| formula | case | theory | remark | result |
|---|---|---|---|---|
| MgAl₂O₄ (amorphous) | reaction Mg-O + HF → Mg-F + H-O of one molecule with one Mg-O bond, one Mg–O bond (1.96 Å, chosen for a low saddle-point energy), Mg under attack 5-fold coordinated by O, leaving O shared by 2 Al and 1 Mg at 109° and 133° to the bond | r2SCAN on r2SCAN+rVV10 geometries | barely checked against measurements; a learned potential made the glass; other bonds change too; probably about 0.2 eV too low, to judge by coupled cluster on molecules; the search is unsure in glasses with a metal; the attacked bond doesn't fully break | reaction barrier measured from the free molecule and the empty glass -0.17 eV |
| reduced-density amorphous SiO₂ | reaction Si-O + H2 → Si-H + H-O of one molecule with one Si-O bond, attack at the Si of one SiO4 unit, 1.64 Å bond picked for low final-state energy, leaving O shared by 2 Si with a bridging angle of 134° | PBE0-D3(BJ) on r2SCAN+rVV10 geometries | barely checked against measurements; the glass is a bond-switching model; probably about 0.2 eV too low, to judge by coupled cluster on molecules | reaction barrier measured from the free molecule and the empty glass 2.23 eV; reaction barrier measured from the molecule's most stable state beside the bond 2.36 eV |
| Si-rich a-SiN:H with 13 at.% H (Si₅₂N₅₆H₁₆ model) | reaction Si-H + NH3 → Si-NH2 + H2 of one molecule with one Si-H bond, at one 1.48 Å bond picked as typical, with the attacked Si bonded to H at 1.48, N at 1.75, N at 1.77 and Si at 2.41 Å, and the leaving H to 1 Si | rev-vdW-DF2 on r2SCAN+rVV10 geometries | barely checked against measurements; the glass is a bond-switching model; probably about 0.2 eV too low, to judge by coupled cluster on molecules | reaction barrier measured from the free molecule and the empty glass 1.54 eV |
| HfAl₂O₅ (amorphous) | reaction Hf-O + H2 → Hf-H + H-O of one molecule with one Hf-O bond, one typical site with d(Hf–O) = 2.11 Å, CN(attacked Hf) = 8 O, CN(leaving O) = 2 Al + 1 Hf, angles at O = 106° and 113° to this bond | rev-vdW-DF2 on r2SCAN+rVV10 geometries | barely checked against measurements; a learned potential made the glass; other bonds change too; probably about 0.2 eV too low, to judge by coupled cluster on molecules; the search is unsure in glasses with a metal; the attacked bond doesn't fully break | reaction barrier measured from the free molecule and the empty glass 2.57 eV; reaction barrier measured from the molecule's most stable state beside the bond 0.94 eV |